Simulation summary

wurtzite GaN (P63mc), Fe on Ga's site next to O on N's site, charge 0, spin 2, about Cs symmetry, nucleus: Ga with 4 N at 1.92 to 1.96 Å, 3.12 Å from the atom with the most spin, mean of 2 alike by HSE06 (remark: the isotropic part lacks core polarization) => smallest-magnitude principal value of the ⁶⁹Ga hyperfine tensor 9.04 MHz, middle principal value of A(⁶⁹Ga) by magnitude 9.88 MHz, largest-magnitude principal value of the ⁶⁹Ga hyperfine tensor 11.9 MHz